Simulation summary

Within r2SCAN, the (11$\bar{2}$3) surface of β′-Mg$_{9}$Si$_{5}$ (terminated by Si over Mg$_{2}$Si$_{3}$, Si and Mg) is found to have a Δz of surface Si (positive away from the slab center) of -0.36 angstrom. Within r2SCAN+rVV10, the (021) surface of CsDyCdTe$_{3}$ (No. 63) (terminated by half a layer of Dy over Te) is found to have a Δz of surface Dy (positive away from the slab center) of -0.59 angstrom. Within r2SCAN, the (100) surface of YAsS (No. 62) (terminated by S over Y) is found to have a Δz of surface S (positive away from the slab center) of 0.08 angstrom. The (001) surface of Li2Nd2Ge3 (Cmcm) (ending in LiGe over Nd2Ge) was studied in r2SCAN, where its Δz of surface Ge (positive away from the slab center) equals -0.01 angstrom and its Δz of surface Li (positive away from the slab center) equals 0.22 angstrom. Within r2SCAN, the (1-10) surface of Bi6RuO12 (P-1) (ending in Bi over O) is found to have a Δz of surface Bi (positive away from the slab center) of -0.19 angstrom. The (100) surface of Zr2Co2In (P4/mbm) (ending in Zr over Co) was studied in r2SCAN, where its Δz of surface Zr (positive away from the slab center) equals -0.27 angstrom. Within r2SCAN+rVV10, the (110) surface of Cs$_{3}$BiO$_{3}$ (No. 198) (terminated by O over CsO$_{2}$) is found to have a Δz of surface O (positive away from the slab center) of -0.35 angstrom. Within r2SCAN, the (101) surface of Sc$_{4}$Se$_{3}$S$_{2}$ (No. 12) (terminated by Sc$_{4}$Se$_{3}$S$_{2}$ over Sc$_{4}$Se$_{3}$S$_{2}$) is found to have a Δz of surface S (positive away from the slab center) of 0.05 angstrom.